Computed values

reaction AlH3(N(CH3)3)* → AlH2(N(CH3)3)* + H* on Al-terminated γ-TiAl(110) precovered with 7.3 Br per nm², lateral cell area: 1.37 nm²
functional: rev-vdW-DF2
remark: the layer has a lower arrangement that the search missed; the surface itself rearranges; counts from the reactant's rearranged layer; the top may be too high, as its layer is in a higher form than the reactant's; may include a further rebuilding of the surface
length of the breaking Al-H bond in the transition state: 2.17 Å
imaginary frequency of the transition state (magnitude, rigid slab): 357 cm^-1
Bader charge on the adsorbate in the transition state (net): -0.08 e
change in forward activation energy on including zero-point energy: -0.06 eV

the reaction AlH3Cl* → AlH2Cl* + H* on Al/Ru-terminated RuAl(110)
functional: rev-vdW-DF2
length of the breaking Al-H bond in the transition state: 2.46 Å
imaginary frequency of the transition state (magnitude, rigid slab): 305 cm^-1
Bader charge on the adsorbate in the transition state (net): -0.07 e

surface reaction AlH₂* → AlH* + H* over η2-CuAl(001) (Al/Cu termination, b < c < a setting)
functional: rev-vdW-DF2
length of the breaking Al-H bond in the transition state: 2.54 Å
imaginary frequency of the transition state (magnitude, rigid slab): 473 cm^-1
Bader charge on the adsorbate in the transition state (net): -0.47 e
change in forward activation energy on including zero-point energy: -0.05 eV

reaction AlH(dmap)* → Al(dmap)* + H* on Al/Cu-terminated θ-CuAl2(101), dmap: 1-dimethylamino-2-propoxide
functional: rev-vdW-DF2
length of the breaking Al-H bond in the transition state: 2.25 Å
imaginary frequency of the transition state (magnitude, rigid slab): 250 cm^-1
Bader charge on the adsorbate in the transition state (net): -0.23 e
change in forward activation energy on including zero-point energy: -0.06 eV